{"compound": "Mn2AlHfSiN5", "space_group": "P21", "method": "r²SCAN", "net spin moment [Bohr magnetons per atom]": 0.00}
{"compound": "monoclinic Ta4WSb3As", "space_group": "Cm, #8", "method": "r2SCAN+rVV10", "shear modulus G [GPa]": 71, "Young modulus [GPa]": 177}
{"compound": "orthorhombic ordered Sn0.5Ge0.5O2", "space_group": "Cmmm, #65", "system": "temperature: 300, grain: 20", "method": "Boltzmann equation in r2SCAN", "orientation-averaged phonon thermal conductivity at 300 K from r²SCAN Boltzmann transport calculations [W/(m·K)]": 33.40, "r2SCAN BTE phonon thermal conductivity κph in the direction of poorest heat conduction at 300 K [W/(m·K)]": 26.58, "ratio of maximum to minimum directional lattice thermal conductivity at 300 K from the Boltzmann transport equation with the r2SCAN functional": 1.47, "mean relative phonon linewidth at 300 K (BTE, r2SCAN) [%]": 1.06, "Wigner coherence term as a fraction of the total lattice thermal conductivity at 300 K (r2SCAN, Boltzmann transport) [%]": 0.80, "average lattice thermal conductivity at 300 K for a grain size of 20 nm (r2SCAN) [W/(m·K)]": 10.4}
{"compound": "KMoOCl2F3", "space_group": "P-1", "method": "rev-vdW-DF2", "computed E_gap [eV]": 1.90}
{"compound": "rhombohedral Sn5Te6", "space_group": "R-3m, #166", "method": "r²SCAN", "net spin moment [Bohr magnetons per atom]": 0.00}
{"compound": "(1 0 1) tetragonal Zn4Al2Te5 surface", "space_group": "I4_1/amd, #141", "method": "r2SCAN+rVV10", "WF [eV]": 3.70}
{"compound": "monoclinic K2BaYSe3I", "space_group": "P2_1/m, #11", "method": "r²SCAN", "volume [Å3/atom]": 34.6}
{"compound": "rhombohedral ordered Sn0.5Ge0.5Se", "space_group": "R3m, #160", "method": "HSE06 with spin-orbit coupling", "ΔEg (smallest vertical gap minus band gap, HSE06 with SOC) [eV]": 0.00, "Eg(HSE06) − Eg(HSE06+SOC) [eV]": 0.05}
{"compound": "ScPt3B", "space_group": "P4/nmm", "method": "r²SCAN", "mass per unit volume [g/cm³]": 14.19, "E_coh [eV/atom]": 6.30, "electronic density of states at the Fermi level N(EF) [per eV per atom]": 0.244}
{"compound": "tetragonal PdPtTeS", "space_group": "P4_22_12, #94", "method": "HSE", "formation enthalpy [eV/atom]": -0.38}
{"compound": "chalcopyrite-type ZnSnSb2", "method": "HSE06+D3", "net spin moment [Bohr magnetons per atom]": 0.00}
{"compound": "monoclinic TiNbTe4", "space_group": "P2/m, #10", "method": "r2SCAN+rVV10", "volume [Å3/atom]": 27.4}